formula, symmetry, functional, result
Mg8In3Ga2, Cmmm, r²SCAN, ε2^inter(0.5 eV) 76; ε2^inter(0.75 eV) 46; ε2^inter(1 eV) 31; ε2^inter(1.25 eV) 36; ε2^inter(1.5 eV) 35; ε2^inter(2 eV) 33
Sc3RuIn, Fmmm, r²SCAN, ε2^inter(0.5 eV) 80; ε2^inter(0.75 eV) 56; ε2^inter(1 eV) 37; ε2^inter(1.25 eV) 26; ε2^inter(1.5 eV) 21; ε2^inter(2 eV) 20
WCrB, Pnma, r²SCAN, ε2^inter(0.5 eV) 129; ε2^inter(0.75 eV) 66; ε2^inter(1 eV) 42; ε2^inter(1.25 eV) 32; ε2^inter(1.5 eV) 25; ε2^inter(2 eV) 21
Pt3Cu5, C2/m, r²SCAN, ε2^inter(3 eV) 11; ε2^inter(5 eV) 4.9
HfCuZn2, Cmcm, r²SCAN, ε2^inter(3 eV) 13; ε2^inter(5 eV) 8.6
Zr2V3Rh, R-3m, r²SCAN, ε2^inter(0.5 eV) 86; ε2^inter(0.75 eV) 72; ε2^inter(1 eV) 49; ε2^inter(1.25 eV) 52; ε2^inter(1.5 eV) 54; ε2^inter(2 eV) 28
SrSnSi, C2/m, r²SCAN, ε2^inter(0.5 eV) 2.1; ε2^inter(0.75 eV) 5.2; ε2^inter(1 eV) 7.1; ε2^inter(1.25 eV) 15; ε2^inter(1.5 eV) 16; ε2^inter(2 eV) 15
Sc5CoPd4, P4/mmm, r²SCAN, ε2^inter(3 eV) 6.7; ε2^inter(5 eV) 13
BaRuZn3, Pm-3m, r²SCAN, ε2^inter(3 eV) 2.9; ε2^inter(5 eV) 7.7
PbTe3, I4/mmm, r2SCAN+rVV10, ε2^inter(3 eV) 5.8; ε2^inter(5 eV) 1.5
Rh2CrGa, Fm-3m, r²SCAN, ε2^inter(3 eV) 13; ε2^inter(5 eV) 12
La2Ag4Zn5, Fmmm, r²SCAN, ε2^inter(3 eV) 8.7; ε2^inter(5 eV) 5.7